First-principles data

PET-OMat-S (machine-learned potential) run on Al2CoRu (Fm-3m), at 20 GPa finished: V/N = 11.6 A^3/atom